First-principles data

Task: estimate the r²SCAN with spin–orbit coupling result for free holes in trigonal Bi₂Ca₂Ba (P3̄m1) (remark: The undoped crystal's own electrons and holes change the coefficient by 10 μV/K or more up to 10¹⁸ per cm³ at 900 K, and the second set's often at heavier doping and lower temperature too. Those values hang on the gap, and on giving electrons and holes the same relaxation time. r2SCAN usually makes a gap too narrow. HSE06 gives these bands a gap of 1.18 eV).
Answer: maximum PF/τ at room temperature with a Seebeck coefficient of at least 100 μV/K in magnitude 6.1 ×10¹⁰ W/(m K² s)

Q: What does r²SCAN with spin–orbit coupling give for electron carriers in orthorhombic Cu₂Ba₂O₅ (Pna2₁) (remark: The undoped crystal's own electrons and holes change the coefficient by 10 μV/K or more up to 10¹⁸ per cm³ at 900 K, and the second set's often at heavier doping and lower temperature too. Those values hang on the gap, and on giving electrons and holes the same relaxation time. r2SCAN usually makes a gap too narrow. HSE06 gives these bands a gap of 2.54 eV; The electrons are so heavy that they may hop rather than move in bands, which the calculation assumes)?
A: The peak thermoelectric power factor per relaxation time at room temperature is 8.9 ×10¹⁰ W/(m K² s), the peak thermoelectric power factor per relaxation time at 600 K is 12 ×10¹⁰ W/(m K² s) and the peak thermoelectric power factor per relaxation time at 900 K is 14 ×10¹⁰ W/(m K² s).

Q: What does HSE06 with spin–orbit coupling give for electron carriers in monoclinic Bi₃LaS₆ (P2₁/m)?
A: The peak thermoelectric power factor per relaxation time at room temperature is 5.3 ×10¹⁰ W/(m K² s), the peak thermoelectric power factor per relaxation time at 600 K is 9.6 ×10¹⁰ W/(m K² s) and the peak thermoelectric power factor per relaxation time at 900 K is 12 ×10¹⁰ W/(m K² s).

Task: estimate the HSE06 with spin–orbit coupling result for electron carriers in monoclinic Cu₃TlSe₂ (C2/m).
Answer: peak thermoelectric power factor per relaxation time at room temperature 10 ×10¹⁰ W/(m K² s), peak thermoelectric power factor per relaxation time at 600 K 31 ×10¹⁰ W/(m K² s) and peak thermoelectric power factor per relaxation time at 900 K 51 ×10¹⁰ W/(m K² s)

Task: estimate the r²SCAN with spin–orbit coupling result for electron carriers in rock-salt praseodymium bismuthide (remark: The undoped crystal's own electrons and holes change the coefficient by 10 μV/K or more up to 10²¹ per cm³ at 300 K, up to 10²¹ at 600 K and up to 10²¹ at 900 K, and the second set's often at heavier doping and lower temperature too. Those values hang on the overlap, and on giving electrons and holes the same relaxation time. r2SCAN can close a real gap. In the DFT code and without spin-orbit coupling, HSE06 gives these bands no gap).
Answer: peak thermoelectric power factor per relaxation time at room temperature 2.2 ×10¹⁰ W/(m K² s), peak thermoelectric power factor per relaxation time at 600 K 8.5 ×10¹⁰ W/(m K² s) and peak thermoelectric power factor per relaxation time at 900 K 18 ×10¹⁰ W/(m K² s)

Q: What does r²SCAN with spin–orbit coupling give for holes in In2GeTe (I-42d) (remark: The undoped crystal's own electrons and holes change the coefficient by 10 μV/K or more up to 10¹⁸ per cm³ at 300 K, up to 10¹⁹ at 600 K and up to 10¹⁹ at 900 K, and the second set's often at heavier doping and lower temperature too. Those values, of which some even have their sign reversed, hang on the gap, and on giving electrons and holes the same relaxation time. r2SCAN usually makes a gap too narrow. HSE06 gives these bands a gap of 0.36 eV)?
A: The peak thermoelectric power factor per relaxation time at room temperature is 6.2 ×10¹⁰ W/(m K² s), the peak thermoelectric power factor per relaxation time at 600 K is 22 ×10¹⁰ W/(m K² s) and the peak thermoelectric power factor per relaxation time at 900 K is 42 ×10¹⁰ W/(m K² s).

Q: What does HSE06 with spin–orbit coupling give for free holes in monoclinic Sc₂CaTe₄ (P2/m)?
A: The peak thermoelectric power factor per relaxation time at room temperature is 3.2 ×10¹⁰ W/(m K² s), the peak thermoelectric power factor per relaxation time at 600 K is 10 ×10¹⁰ W/(m K² s) and the peak thermoelectric power factor per relaxation time at 900 K is 19 ×10¹⁰ W/(m K² s).

Q: What does HSE06 with spin–orbit coupling give for holes in Sr2SnS3 (Immm)?
A: The peak thermoelectric power factor per relaxation time at room temperature is 43 ×10¹⁰ W/(m K² s), the peak thermoelectric power factor per relaxation time at 600 K is 75 ×10¹⁰ W/(m K² s) and the peak thermoelectric power factor per relaxation time at 900 K is 90 ×10¹⁰ W/(m K² s).